First-principles data

Crystal, Symmetry, Case, Theory, Remark, Result
tetragonal Ir2PdSi2(100) surface, "P4/mbm, tetragonal", t_film = 17.5 Å, HSEsol+SOC, doubtful: it includes the strain energy of another functional's geometry, E_surf 2.51 J/m2
cubic Fe3As(111) surface, "Pm-3m, cubic", t_film = 8.3 Å, hybrid DFT (HSE06), doubtful, work function Φ 4.51 eV
FePt4, I4/m, "(100) surface, 6.1 Å film", hybrid DFT (HSE06), -, calculated bandgap energy 0.00 eV
Al5N3O3, Pmm2, "P substituting for O (2-fold site), 1 in 12", DFT (LDA), doubtful: it includes the strain energy of another functional's geometry, substitutional energy 6.32 eV